Rb2MnBr4 (space group I4/mmm), Cs substituting for Rb, 1 in 8 by vdW-DF-C09 => net spin magnetisation per cell 0.000 μB, highest spin moment of any atom 4.371 μB
(11-20) AlZnSrBa surface (space group R3m), film thickness 6.7 Å by r2SCAN => average DOS within approximately ±0.2 eV of the Fermi level 1.098 states/eV per atom
MoTa4SSe9 (space group Cm), antimony atom occupying a selenium lattice site (Sb_Se) (site 9 of 9), 1 in every 27 substituted by r2SCAN+D3(BJ) => ΔE_sub 2.0 eV
CuCo4 (space group R-3m) by PBEsol => E_form 0.1 eV per atom
(001) NiWSi surface (space group Pnma), film thickness 3.5 Å by HISS => workfunction 4.3 eV
Mo2C (space group Pbcn) by PBEsol => cell volume per atom 12 Å^3/atom
ordered Sr0.25Ca0.75Zn2 (space group P3m1), neutral hydrogen at an interstitial site (H_i), 36 atoms per supercell, pure elements as reference by PBEsol => E_form -0.1 eV
ZnRuTi2 (space group P4/mmm), gallium atom occupying a zinc lattice site (Ga_Zn), 1 in every 8 substituted by r2SCAN => unit-cell edge length a 3.087 Å, cell parameter along the c axis 6.231 Å, mean distance between the dopant and its 8 nearest neighbours 2.720 Å, change in cell volume per atom 0.120 %